DFT results

formula  space group  case  method  remark  result
4H-carborundum  -  sulfur replacing carbon paired with sulfur replacing carbon, polytype: 4H, defect charge: +1, total spin: 1/2, sites: hexagonal C and quasi-cubic C, approx. defect point group: Cs  PBEsol on HSE06 geometries  -  net unpaired spin on all carbon atoms combined 0.31 electrons; net unpaired spin on all sulfur atoms combined 0.02 electrons; net unpaired spin on all silicon atoms combined 0.67 electrons
isolated Cr adatom at the B-type step (triangular microfacet) on Cu(111)  -  -  PBEsol  the same calculation in r2SCAN+rVV10 missed its lab check on barriers  activation energy for adatom hopping on the upper terrace 0.025 eV; Ea for hopping along the step foot 0.224 eV; interlayer hopping barrier Ea, upper step edge → lower terrace 0.582 eV; ES barrier for descent by hopping, E_saddle(step) − E_saddle(terrace) 0.575 eV; push-out barrier for step descent, from the upper edge 0.229 eV; Ehrlich–Schwoebel barrier for exchange (step-descent saddle energy minus terrace saddle energy) 0.223 eV
Br/1H-WS2 (one Br atom, pristine free-standing monolayer)  -  -  HSE06-D3(BJ) on r2SCAN+rVV10 geometries  r2SCAN+rVV10 missed the one such barrier measured; bonds of the sheet break open; new bonds form within the sheet; the atom probably desorbs more easily than it passes; partly strain, at r2SCAN+rVV10's lattice constant  energy barrier for passing through the sheet from the landing site 9.40 eV
interstitial O in amorphous In-Ga-Zn oxide (In:Ga:Zn = 3:1:2)  -  -  r2SCAN  a learned potential made the glass; not checked against measurements; it may sooner change its charge at some sites; a lower hop is often missed; the sites that gave a value needn't be typical  standard deviation over sites of the lowest single-hop barrier (charge -2, the spare oxide ion moves on) 0.35 eV
otherwise H-terminated Si(110)  -  band of the torsion of SiH bonded to Si (mixed with the bend of H bonded to two Si; one mode per cell) at the reacting site after the step SiH2Cl* → SiH* + HCl(g) (at two bonded surface atoms (Si-SiH2Cl and Si-H)), slab model with a cell area of 1.3 nm²  PBEsol  not checked against measurements; the product may have lower forms  integrated IR absorption intensity per cell, polarised along the surface normal 0.7 km/mol
MFM capacitor at V = 0 (film: Pca21 Hf0.5Zr0.5O2 (001), both electrodes: Mo (110))  -  8 cation planes thick, ordered alloy, bcc Mo strained to fit the film, abrupt single-domain model, polarization counted from cubic fluorite, with 1/2 O removed and 1/2 F added for each outermost cation at its top interface, at the top electrode  r2SCAN+rVV10  this method missed its lab check; includes any change in the interface's bonding  change in electron Schottky barrier height on polarization reversal (P away from minus toward the electrode) -0.14 eV; effective electrode screening length (λ_eff) -0.011 angstrom
indium zinc oxide (amorphous, 1 In per 5 Zn)  -  Zn atom (bonded to 4 O at 1.94 to 2.13 Å), sample 5, generated by quenching, no defect introduced  r2SCAN  such values missed their lab check; a learned potential made the glass  ⁶⁷Zn NQCC (C_Q) 26.4 MHz; EFG asymmetry parameter η 0.46
AlN  P63mc  Y on Al's site at the threading mixed (a+c) dislocation, Burgers vector 1/3⟨11-23⟩, line along [0001], glide plane (1-100), lowest core structure found, one defect per 10.0 Å of line  r2SCAN  not checked against measurements  0/-1 charge-state transition energy at the dislocation core, referenced to the bulk valence band edge 3.14 eV
Si-doped polar orthorhombic Hf0.75Zr0.25O2 (Pca2₁) with Si on 3.12% of cation sites  -  mechanically free, single Hf23Zr8SiO64 SQS, monodomain, long axis as 1, polarization as 3, sign of P taken from the fluorite reference  LDA  not checked against measurements  elastic constant C44 88 GPa; elastic constant C55 86 GPa; elastic constant C66 127 GPa
disilicon dinitride oxide  -  Si primary knock-on atom (PKA), sinoite structure, c < b < a, PKA bonded to 3 N and 1 O, 200-atom cell, 0 K, recoil along [0.4 -1 0.14], 32° from the nearest bond direction, impact parameter 0.5 Å to the Si atom 3.0 Å ahead, single trajectory at E_PKA = 61.6 eV  r2SCAN molecular dynamics  -  number of N lattice sites left unoccupied 1; number of O lattice sites left unoccupied 0.00; number of Si lattice sites left unoccupied 0.00; number of displaced atoms remaining (interstitial, off-site or antisite) 6; number of same-species replacements 0.00; final displacement of the primary knock-on atom 1.5 angstrom
orthorhombic antipolar Hf0.5Zr0.5O2 (space group No. 61, Pbca) containing lanthanum on 12.5% and molybdenum on 6.25% of its cation sites  -  fully relaxed, single Hf13Zr13La4Mo2O64 SQS  LDA  not checked against measurements  smallest pseudocubic lattice constant 5.051 angstrom; middle pseudocubic lattice parameter 5.088 angstrom; longest pseudocubic lattice parameter 5.247 angstrom
indium zinc oxide (amorphous, 5 In per 1 Zn)  -  In atom (bonded to 5 O; to 4 O without the defect; 3.43 Å from the defect) at interstitial H (charge +1; as a hydroxyl; nearest metals In at 2.6 Å, In at 2.7 Å, In at 2.8 Å, In at 2.9 Å and In at 3.0 Å)  LAK on r2SCAN geometries  such values missed their lab check, which had only other elements; a learned potential made the glass  C_Q(¹¹⁵In) 301 MHz